Calculated properties

r2SCAN+rVV10 run on YOs2Si2 [I4/mmm] finished: density = 10.54 g/cm³, energy above competing phases = -91 meV/atom, cohesive energy = 7.01 eV/atom, states at Fermi level = 0.51 per eV per atom